Computed values

When barium zinc oxide (Ba<sub>3</sub>ZnO<sub>4</sub>) (#38) is calculated with HSE06, the calculated band gap is 2.83 eV.
When S (C2/c) is calculated with TM, the calculated band gap is 2.06 eV. When S (orthorhombic, Fddd) is measured, the band gap is 2.6 eV.
We ran HSE06 on aluminum indium bismuth selenide (AlInBi<sub>4</sub>Se<sub>8</sub>) (#10) (+2% uniaxial strain along [100]) and found that its calculated band gap is 0.00 eV.
We ran HSE06 on PbHg<sub>4</sub>S<sub>3</sub>Se<sub>2</sub> (#44) and found that its calculated band gap is 0.73 eV.